Simulation summary

| Crystal | Space group | System | Method | Remark | Result |
|---|---|---|---|---|---|
| silver aluminium sulfide (AgAlS<sub>2</sub>) | P3m1 | -1.5% equibiaxial strain in (0001) | DFT (r2SCAN) | - | lattice strain perpendicular to the (0001) planes 0.785 % |
| CuBa<sub>2</sub>O<sub>3</sub> | Immm | -1.5% equibiaxial strain in (001) | DFT (r2SCAN) | - | first-shell O bond distance (max.) 2.028 Å; lattice strain perpendicular to the (001) planes 1.205 % |
| ordered FeAl<sub>0.25</sub>Ga<sub>0.75</sub>Ge | I4mm | - | hybrid DFT (HSE06) | - | mean density of states in a window of roughly ±0.4 eV centred on E<sub>F</sub> 0.305 states/eV per atom; G<sub>H</sub> 97.75 GPa; Young's modulus E in the Hill approximation 240.8 GPa; maximum zone-centre phonon frequency ω<sub>max</sub> of the modelled cell 366.2 cm⁻¹; mixing energy relative to FeAlGe and FeGaGe in the P4/nmm structure -0.786 meV/atom; Voigt-Reuss-Hill Poisson ratio ν<sub>VRH</sub> 0.232 |
| GeSiCSn | Cc | at 5 GPa | HISS | - | calculated minimum direct band gap 0.716 eV |
| BeSnSeTe | P6<sub>3</sub>mc | - | M06-SX | - | calculated minimum direct band gap 2.524 eV |
| ordered Mg<sub>0.25</sub>Zn<sub>0.75</sub>S<sub>0.75</sub>Se<sub>0.25</sub> | Amm2 | -2% equibiaxial strain in (001) | DFT (LDA) | - | V/N 20.1 Å³ per atom |
| ordered YNi<sub>2</sub>SiAs<sub>0.5</sub>P<sub>0.5</sub> | Amm2 | - | r2SCAN+rVV10 | - | mean density of states in a window of roughly ±0.4 eV centred on E<sub>F</sub> 0.474 states/eV per atom |
| AlMn<sub>2</sub>LaMg | I-4m2 | - | hybrid DFT (HSE06) | doubtful: it relaxed to a cell whose proportions differ from the given one's by over 8% | compression modulus 50 GPa |